compound, symmetry, case, theory, remark, work function Φ [eV]
CoSb2O3Br2, -, "F substituting for O (site 2 of 2) in a sheet, 1 in 12", r2SCAN meta-GGA, not the ground state; doubtful, 3.8
FeCoZn, -, "(110) film, about 10 Å thick, with Ir for the outermost Co", HSE06 hybrid DFT, -, 5.0
(010) monoclinic lanthanum cobalt germanide La3Co2Ge4 surface, #12, 8.3 Å slab, BEEF-vdW, -, 3.6
rhombohedral W6Fe7 intermetallic, #166, "(10-11) surface, 4.0 Å slab", DFT (PBEsol), -, 4.5